- Au3Zn in Cmmm: MS-PBEl (remark: doubtful: it includes the strain energy of another functional's geometry) formation energy per atom -0.1 eV per atom
- Ga₃Zn₂La in P6/mmm: BLYP formation energy per atom -0.3 eV per atom
- Zn₃CdSiO₆ in R3m: vdW-DF2 formation energy per atom -1.6 eV per atom
- Sc₂LuS₃ in P3̄m1: r²SCAN+SOC formation energy per atom -2.1 eV per atom
- Ga₄Ti₂La in I4/mmm: SCAN (remark: doubtful: it includes the strain energy of another functional's geometry) formation energy per atom -0.6 eV per atom
- MoHf₃N₄ in Pmm2: WC (remark: doubtful: it includes the strain energy of another functional's geometry) formation energy per atom -1.5 eV per atom
- Sn₂Pb₂SSe₃ in Pmm2: DFT (r2SCAN) formation energy per atom -0.5 eV per atom
- Ta8Si3C in P422: r²SCAN+rVV10 formation energy per atom -0.4 eV per atom
- Ni₂ZrSi₂ in I4/mmm: hybrid DFT (HSE06) formation energy per atom -0.9 eV per atom
- Sc₃In₃Sn₂GeAl₃ in P1̄: OFR2 (remark: doubtful: it includes the strain energy of another functional's geometry) formation energy per atom -0.3 eV per atom
- Zn₄Hg₂S₅Se in R3m: DFT-LDA (remark: doubtful: it includes the strain energy of another functional's geometry) formation energy per atom -0.6 eV per atom
- AlAgSiO₄ in I4̄: DFT (r2SCAN) formation energy per atom -2.5 eV per atom
- sulfurous dichloride (SOCl₂) in P2₁/m: PBEsol+D3(BJ) formation energy per atom -0.8 eV per atom
- GaLa₂Te in Cmcm: hybrid DFT (HSE06) formation energy per atom -1.3 eV per atom
- BiMoAs in Cmc2₁: PET-MAD-S 1.6 (machine-learned potential) formation energy per atom 0.2 eV per atom
- ZnMg₄O₅ in I4/mmm: DFT (r2SCAN) formation energy per atom -2.7 eV per atom
- Ti3Si4C7 in R3m: r²SCAN+D3(BJ) formation energy per atom -0.3 eV per atom
- InAuGeO₄ in I4̄: DFT (PBEsol) formation energy per atom -1.0 eV per atom
- Ge₃SSe₅ in P3m1: rev-vdW-DF2 (remark: doubtful: it includes the strain energy of another functional's geometry) formation energy per atom -0.1 eV per atom
- AlGaSb₂ in P2₁/m: DFT (PBEsol) formation energy per atom 0.0 eV per atom
- AgHg2AlTe4 in I-42m: PET-OMat-S (machine-learned potential) formation energy per atom -0.3 eV per atom
- HgKCsTe in F4̄3m: PET-OMat-S (machine-learned potential) formation energy per atom -0.8 eV per atom
- C4VMo7 in P3m1: OFR2 formation energy per atom -0.2 eV per atom
- Rb2NaCaF6 in Fm-3m: PET-MAD-S 1.6 (machine-learned potential) formation energy per atom -3.0 eV per atom